{"compound": "amorphous InGaZnO4 (cooled at 270 K/ps)", "system": "Zn atom (bonded to 4 O; 3.59 Å from the defect) at an O vacancy holding two H (charge +2; as one H on metal and a hydroxyl; the missing O was bonded to 2 In and 1 Ga; nearest metals Ga at 1.8 Å, In at 2.4 Å, Zn at 2.9 Å, In at 3.0 Å and In at 3.7 Å)", "method": "DFT (r2SCAN)", "remark": "such values missed their lab check; a learned potential made the glass", "⁶⁷Zn quadrupole coupling constant (C_Q) [MHz]": 23.6, "quadrupole asymmetry parameter η": 0.46}